Calculated properties

Fe3Co10Pt [P3m1]
functional: r2SCAN
density of states within about 0.4 eV of the Fermi energy: 0.854 states/eV per atom
degree of spin polarisation around EF: -69.56 %
maximum site-projected spin moment: 2.795 Bohr magnetons

hexagonal KSn2AsBr2 [P-6m2, no. 187]
functional: PET-MAD-S 1.6 (machine-learned potential)
bulk modulus K: 31 GPa

In2PSb [P3m1]
functional: r2SCAN
mean atomic volume: 30 Å³/atom

orthorhombic Cs2TaNbO6 [Pmm2, no. 25]
functional: SCAN
remark: doubtful
hole conductivity effective mass (directional harmonic mean): 1.589 m₀

trigonal HfSSe [P-3m1, no. 164]
functional: PET-OMat-S+D3(BJ) (machine-learned potential)
bulk modulus K: 41 GPa

monoclinic Ga6Te2Se3S [Cm, no. 8]
functional: r²SCAN+D3(BJ)
heat of formation: -0.6 eV/atom

cubic barium metatitanate [Pm-3m, no. 221], P = 4 GPa, initial space group I4/mcm
functional: HSEsol
computed bandgap: 3.3 eV
lab value: BaTiO3 (Pm-3m) at ambient pressure: band gap 3.41 eV (thermal gap from high-temperature equilibrium conductivity (above 600 C), conductivity minimum vs PO2)

monoclinic ordered SnS0.375Se0.625 [C2/m, no. 12]
functional: PW91
mean atomic volume: 27 Å³/atom